DFT results

O-site S in monoclinic gallium sesquioxide (charge 0, on the O site with 3 Ga at 1.84 to 1.94 Å, atom: Ga with 3 O at 1.82 to 1.85 Å and 1 S at 2.18 Å, 2.2 Å from the defect) was studied in DFT-r2SCAN, where its ground-state Bader charge of Ga equals 1.77 e and its change in Ga Bader charge relative to the perfect crystal equals -0.14 e.
A Pt interstitial in wurtzite gallium mononitride (charge 0, atom: Ga with 2 N at 1.84 to 1.86 Å and 1 Pt at 2.20 Å, 2.2 Å from the defect) was studied in DFT-r2SCAN, where its ground-state Bader charge of Ga equals 1.34 e and its change in Ga Bader charge relative to the perfect crystal equals -0.27 e.
Within DFT-r2SCAN, Ga-site Hf in indium gallium zinc oxide [P2/m] (Ga and Zn ordered in rows, charge +1, atom: Ga with 5 O at 1.87 to 2.41 Å, 3.2 Å from the defect) is found to have a ground-state Bader charge of Ga of 1.92 e and a change in Ga Bader charge relative to the perfect crystal of -0.01 e.
Within r²SCAN+rVV10, one Ga atom on free-standing pristine monolayer 1T-ZrS2 (where it lands) is found to have a Bader charge on the Ga atom of 0.70 e and a nearest-neighbor Ga–S distance of 2.65 Å.
Within DFT-r2SCAN, vacancy-assisted Ga migration in nickel monoaluminide [Pm-3m] (Al-site substitutional–vacancy pair, vacancy also on the Al site) is found to have a net atomic charge of Ga from Bader analysis, lowest-energy state of 0.07 e, a Ga magnetic moment in the lowest-energy configuration of 0.0 μ_B, a relaxation volume in the lowest-energy state of -6.4 Å^3, a minimum Ga-Ni distance in the ground state of 2.48 Å and a minimum Ga-Al distance in the ground state of 2.78 Å.
A Ga atom (in C2H5Ga; bonded to C, and to O and 2 Ir of the surface) of reacted GaEt3 (split into C2H5Ga (on Ir and O), C2H5 (on O) and C2H5 (on Ir)) on Ir(111), with a quarter layer of O in fcc hollows (2×2) (coverage 0.98 per nm²) was studied in r²SCAN on r²SCAN+rVV10 geometries (remark: other products may be lower), where its Bader charge on Ga in the ground state equals 1.14 e, its Bader charge on Ga in the core-hole state, including the charge of the hole equals 1.19 e and its ΔN_Bader of the adsorbate (core-hole state minus ground state, overestimates charge transfer) equals 0.90.
A Ga atom (in C4H10Ga; bonded to 2 C, and to 2 O of the surface) of the adsorbed product of the step O-H* + GaEt3 → O-GaEt2* + C2H6 on hydroxyl-terminated wurtzite ZnO(0001) with bridging OH at a surface density of 5.6 nm⁻² (θ = 0.92 nm⁻²) was studied in r²SCAN on r²SCAN+rVV10 geometries (remark: the slab has an unscreened polarization field; the product may have lower forms), where its Bader charge on Ga in the ground state equals 1.49 e, its Bader charge on Ga in the core-hole state, including the charge of the hole equals 1.79 e and its ΔN_Bader of the adsorbate (core-hole state minus ground state, overestimates charge transfer) equals 0.28.
Interstitial As in ZB gallium monoarsenide (charge +1, atom: Ga with 3 As at 2.30 to 2.37 Å, 2.3 Å from the defect) was studied in DFT-r2SCAN, where its ground-state Bader charge of Ga equals 0.58 e and its change in Ga Bader charge relative to the perfect crystal equals -0.09 e.
A Ga atom (bonded to 3 C, and to N of the surface) of intact adsorbed GaMe3 on NH2/NH-terminated a-Si3N4 (4.3 NH2 nm⁻², 4.3 NH nm⁻²) (θ = 0.86 nm⁻²) was studied in r²SCAN on r²SCAN+rVV10 geometries (remark: one small patch, and a learned potential made the glass; the surface is metastable, as it has a lower form), where its Bader charge on Ga in the ground state equals 1.33 e, its Bader charge on Ga in the core-hole state, including the charge of the hole equals 1.59 e and its ΔN_Bader of the adsorbate (core-hole state minus ground state, overestimates charge transfer) equals 0.17.
Interstitial P in zincblende gallium monophosphide (charge -1, atom: Ga with 4 P at 2.25 to 2.38 Å, 2.2 Å from the defect) was studied in DFT-r2SCAN, where its ground-state Bader charge of Ga equals 0.76 e and its change in Ga Bader charge relative to the perfect crystal equals -0.04 e.
Gallium on the niobium sublattice at the γus configuration for (110) slip by 1/2[1-11] in columbium [Im-3m] was studied in DFT-r2SCAN, where its Bader charge of Ga at the site nearest the fault plane equals -0.86 e, its nearest-neighbor distance of Ga on the site nearest the fault plane equals 2.791 Å, its Bader charge on Ga in the bulk-like region far from the fault equals -0.86 e, its nearest-neighbor distance of Ga far from the fault equals 2.869 Å and its relaxation volume far from the fault equals -3.2 Å^3.
A F–Ga defect pair (F_{O}–Ga_{In}) in cubic diindium trioxide (charge +1, on the In site with 6 O at 2.13 to 2.23 Å, atom: Ga with 5 O at 1.90 to 2.09 Å, part of the defect) was studied in DFT-r2SCAN, where its ground-state Bader charge of Ga equals 1.93 e.